{"formula": "orthorhombic CuNi(CN)₄", "sg": "Cmcm", "xc": "r²SCAN+rVV10", "mean on site force constant (Cu) [N/m]": 220, "mean on site force constant (Ni) [N/m]": 392, "mean on site force constant (C) [N/m]": 739, "mean on site force constant (N) [N/m]": 697}
{"formula": "BiNiIrO6", "sg": "P42nm", "xc": "r²SCAN+U", "mean on site force constant (Bi) [N/m]": 342, "mean on site force constant (Ni) [N/m]": 195, "mean on site force constant (Ir) [N/m]": 684, "mean on site force constant (O) [N/m]": 215}